Formula  System  Functional  Remark  Increase in s-electron count within the atomic sphere relative to the same atom without the defect
amorphous InGaZnO4 of low density (4.75 g/cm³)  In atom (with a share of the trapped electrons; neighbours O at 2.21, 2.31 and 2.37 Å; nearest metal In at 3.52 Å; 2.91 Å from the defect) at interstitial H (charge -1; as a hydroxyl; nearest metals Ga at 2.4 Å, Zn at 2.7 Å, In at 2.7 Å, In at 2.9 Å and Ga at 2.9 Å)  r²SCAN  a learned potential made the glass; it may ionize in a larger cell; metals trap two of the electrons, and in HSE06 such forms are almost never as stable as charge +1  0.31